Simulation summary

r2SCAN+rVV10 run on tetragonal Mg4ZnS5 in I4/m finished: net magnetization = 0.00 Bohr magnetons per atom
r2SCAN+rVV10 run on LiTeO3 in R3 finished: cell volume per atom = 11.2 Å³/atom